Simulation summary

crystal & system & functional & remark & energy required to form the defect in charge state +1 [eV] \\
\hline
F on O's site in amorphous InGaZnO4 of low density (5.53 g/cm³) & at an O site originally bonded to Zn at 1.82 Å, Ga at 1.90 Å, In at 2.21 Å, In at 2.49 Å, Fermi level at the conduction band minimum, against ½F2 and ½O2 & HISS & a learned potential made the glass; not checked against measurements; one site in one model & 0.36 \\